DFT results

Calculations on a silicon-on-tellurium substitution in monoclinic As2Te3 (on the 4i site with 3 As neighbours at a mean 2.82 Å) with r2SCAN+rVV10 with HSE06 band edges (remark: a lower state may be missing; spin-orbit coupling matters here, and is left out; this method missed its lab check) yield a (0/2-) CTL above the VBM of 0.22 eV and a (0/2-) CTL below the CBM of 0.54 eV.

Calculations on interstitial O in amorphous In2O3 (at a site where it rests at charge 0 as a peroxide ion, with O bonded to In at 2.13 Å, In at 2.21 Å, and O bonded to In at 2.18 Å, In at 2.28 Å) with r²SCAN (remark: a learned potential made the glass; not checked against measurements, and a related check on crystals missed; one site in one model) yield a (0/2-) CTL above the VBM of 0.89 eV.